Computed values

Formula, Symmetry, Case, Method, Remark, Result
VMg5O6, "C2/m, monoclinic", "point defect N_{O} (site 2 of 2), 1-in-18 replacement", DFT-PBEsol, -, energy of substitution 2.87 eV
NiCdRb2F6, "Fm-3m, cubic", "point defect Cu_{Ni}, 1-in-4 replacement", TM, not the ground state, total spin moment ms of the cell 7 Bohr magnetons; maximum spin magnetic moment on a single atom 1.724 Bohr magnetons